Simulation summary

r²SCAN predicts that K4PbSe2SnTe2 (Pm, #6) has an average distance from Pb to the nearest atom of 2.694 Å and an average distance from Sn to the nearest atom of 2.574 Å.